First-principles data

Task: estimate the HSE06 result for Hf₅TaAg₂ (P4̄m2) (remark: doubtful: it includes the strain energy of another functional's geometry).
Answer: enthalpy of mixing ΔH_mix from the Pm3̄n end members Ta₃Ag and Hf₃Ag -0.139 meV atom⁻¹

Task: estimate the BEEF-vdW result for HfTa5Ag2 (P-4m2) (remark: doubtful: it includes the strain energy of another functional's geometry).
Answer: enthalpy of mixing ΔH_mix from the Pm3̄n end members Ta₃Ag and Hf₃Ag -5.962 meV atom⁻¹